Calculated properties

amorphous InGaZnO4 with 6.9 OH per nm², C atom (bonded to 3 H and Zn; one of 2 alike) of intact adsorbed ZnMe2, coverage 0.86 per nm² | PBEsol ΔSCF on r²SCAN+rVV10 geometries (remark: its lab check passed, but had no case like this; one small patch, and a learned potential made the glass; the surface is metastable, as it has a lower form) | C 1s binding energy (referenced to the vacuum level of the adsorbate-free surface, calibrated to one measured line) 288.10 eV